DFT results

formula, symmetry, case, theory, largest lasting moment of a d shell in the paramagnet [μB], largest instantaneous moment of a d shell [μB]
Fe₂PtNi, I4̄m2, "(100)-oriented surface, 3.7 Å thick layer", PBEsol+DMFT, 2.839, 2.958
SnPtO₄, I4₁md, "Fe atom occupying a Pt lattice site (FePt), dopant: Fe, 25%", PBEsol+DMFT, 4.141, 4.245